When the reaction Ru(dmpd)2 → C14H21Ru* + H* (by C-H scission; Ru(dmpd)2 = bis(2,4-dimethylpentadienyl)ruthenium) at a full inhibitor layer of aniline (bound by aniline → C6H6N* + ½ H2; 5.4 per nm²), less one molecule per cell, on pristine Cu(111) (cell footprint 1.48 nm²) is calculated with optB88-vdW//r2SCAN+rVV10 (remark: not checked against measurements), the energy of the transition state with respect to the separated reactants is 2.58 eV, the energy barrier with respect to the adsorbed state is 3.34 eV and the transition-state energy difference between the inhibited and uninhibited surfaces (inhibited − uninhibited, each at its best site) is 2.21 eV. When the reaction MoF6 → MoF5* + F* on H-terminated Ru(0001) with one H atom in every fcc hollow (cell footprint 1.01 nm²) is calculated with optB88-vdW//r2SCAN+rVV10 (remark: r2SCAN+rVV10 missed its lab check on barriers; the saddle may be that of another motion), the energy of the transition state with respect to the separated reactants is 1.02 eV. When the reaction [C6H5N]H* + Zr(NMe2)4 → [C6H5N]Zr(NMe2)3* + HNMe2 (Zr(NMe2)4 = tetrakis(dimethylamido)zirconium) at a full inhibitor layer of aniline (bound by aniline → C6H6N* + ½ H2; 2.7 per nm²) on pristine W(110) (cell footprint 1.48 nm²) is calculated with rev-vdW-DF2//r2SCAN+rVV10 (remark: not checked against measurements), the energy of the transition state with respect to the separated reactants is 0.19 eV, the energy barrier with respect to the adsorbed state is 1.04 eV, the reaction energy from the separated reactants to the adsorbed products is -0.77 eV and the overall reaction energy, separated reactants to separated products is -0.44 eV. We ran HSE06-D3(BJ)//r2SCAN+rVV10 on the reaction O-[C6H15Si]* + Hf(NMe2)4 → O-Hf(NMe2)3* + [C6H15Si]NMe2 (Hf(NMe2)4 = tetrakis(dimethylamido)hafnium) at a full inhibitor layer of butyl(dimethylamino)dimethylsilane (bound by SiMe2(nBu)(NMe2) + H* → SiC6H15* + C2H7N; 2.5 per nm²), less one molecule per cell, on amorphous HfO2 with 6.7 OH per nm² (1.19 nm² cell) (remark: not checked against measurements; from a constrained structure, not a true saddle; one patch of a glass that a learned potential made) and found that its energy of the transition state with respect to the separated reactants is 1.26 eV and its energy barrier with respect to the adsorbed state is 1.90 eV.